Simulation summary

According to PW91, PbMg2BaSb (Pmm2) (remark: doubtful: it includes the strain energy of another functional's geometry) has an energy of mixing from BaMg2Pb2 and BaMg2Sb2 in the P4/nmm structure of -11.57 meV/atom.